First-principles data

Within r2SCAN shifted to the HSE06 gap, wurtzite GaP [P63mc] is found to have a refractive index at 589 nm (across c) of 3.18 and a refractive index at 589 nm (along c) of 3.25. In the lab, GaP (F-43m) shows a refractive index of 3.2 (optical region) and a refractive index of 3.31 (typical value).